Calculated properties

When SnF2 (space group P41212) is calculated with HSE06 with spin-orbit coupling where it matters, at 300 K, the HSE06 electron DOS mass is 1.66 m_e. We ran HSE06 with spin-orbit coupling where it matters, at 300 K on Ag2In2GeS6 (space group Cc) and found that its HSE06 electron DOS mass is 0.25 m_e. When WMg3O6 (space group P2_1/c) (carriers: electrons) is calculated with HSE06 with spin-orbit coupling where it matters, at 300 K, the HSE06 electron DOS mass is 2.55 m_e. When CuPt-ordered GaAlAs2 (space group R3m) is calculated with HSE06 with spin-orbit coupling where it matters, at 300 K, the HSE06 electron DOS mass is 0.11 m_e.